Simulation summary

| compound | symmetry | case | theory | remark | result |
|---|---|---|---|---|---|
| CoNi | P4/nmm, No. 129 | 4:4 superlattice | PBEsol | - | theoretical density 9.428 g/cm3; mean NN distance 2.442 angstrom; lattice parameter a 2.444 angstrom; cell length c 13.88 angstrom; average bond length from Ni to its 12 closest atoms 2.450 angstrom; average bond length from Co to its 12 closest atoms 2.444 angstrom |
| Th2SnPbS6 | P-1 | 2 + 2 superlattice | PBEsol | - | calculated bandgap 0.9 eV |
| NbGeO$_{4}$ | Cmmm, No. 65 | 1:1 superlattice | HSE06 | doubtful: it includes the strain energy of another functional's geometry | E$_{f}$ -2.2 eV atom⁻¹ |
| TaAuCoCd | I$\bar{4}$m2, No. 119 | - | PBEsol | - | reflectance at 589 nm 54.52 %; index of refraction at 589 nm 3.785; extinction coefficient at 589 nm 3.224; index of refraction at 193 nm 1.842; extinction coefficient at 193 nm 1.906 |